DFT results

MgO (magnesia) [Fm-3m], Zn_Mg, charge +1, spin 1/2, about D2h symmetry, nucleus: Mg with 6 O at 2.06 to 2.23 Å, 2.23 Å from the atom with the most spin, mean of 2 alike | HSE06 (remark: the isotropic part lacks core polarization) | ²⁵Mg principal hyperfine coupling constant of smallest magnitude 1.05 MHz | ²⁵Mg principal hyperfine coupling constant of intermediate magnitude 1.87 MHz | largest-magnitude ²⁵Mg A-tensor eigenvalue 1.87 MHz
monoclinic ZrO2 [P21/c], Mg on Zr's site next to Ta on Zr's site, charge -2, spin 1/2, about C1 symmetry, nucleus: Mg with 6 O at 2.04 to 2.28 Å, part of the defect, 3.17 Å from the atom with the most spin | HSE06 (remark: the isotropic part lacks core polarization) | ²⁵Mg principal hyperfine coupling constant of smallest magnitude -1.03 MHz | ²⁵Mg principal hyperfine coupling constant of intermediate magnitude -1.04 MHz | largest-magnitude ²⁵Mg A-tensor eigenvalue -1.43 MHz
4H-SiC [P63mc], Mg on Si's site next to Ti on Si's site, 4H polytype, charge -1, spin 1/2, on the quasi-cubic site of Si and the quasi-cubic site of Si, about C1 symmetry, nucleus: Mg with 4 C at 2.07 to 2.18 Å, part of the defect, 2.18 Å from the atom with the most spin | HSE06 (remark: the isotropic part lacks core polarization) | ²⁵Mg principal hyperfine coupling constant of smallest magnitude -1.82 MHz | ²⁵Mg principal hyperfine coupling constant of intermediate magnitude 8.10 MHz | largest-magnitude ²⁵Mg A-tensor eigenvalue 8.13 MHz